DFT results

Formula & Symmetry & System & Functional & Remark & Result \\
\hline
cubic perovskite FeBaO3 & - & spin-restricted & BLYP & doubtful & average DOS within approximately ±0.4 eV of the Fermi level 1.309 states/eV per atom \\
InLi4H4 & I4/m, #87 & - & PBEsol & - & ρ 2.593 g/cc; average nearest-neighbor distance ⟨d_NN⟩ 1.981 Å; lattice parameter a 7.020 Å; unit-cell edge length c 3.810 Å; average nearest-neighbor distance at the 4-coordinate In site 2.515 Å \\
PbSiP2 & R3m, #160 & ε_biax = -1.6% in the (0001) plane & HSE06 & - & theoretical lowest direct band-gap energy E_dir 1.744 eV \\
BiNaS2 & Cmmm, #65 & - & PBEsol & doubtful: it includes the strain energy of another functional's geometry & energy relative to the Fdd2 ordering -26.61 meV/atom \\